An In atom (bonded to 5 O at 2.08 to 2.27 Å) in amorphous mixed oxide of indium, gallium and zinc in the atomic proportions 1:1:2 (defect-free, quenched sample 3) was studied in LAK on r²SCAN geometries (remark: such values missed their lab check, which had only other elements; a learned potential made the glass), where its ¹¹⁵In NMR quadrupolar coupling parameter C_Q equals -106 MHz.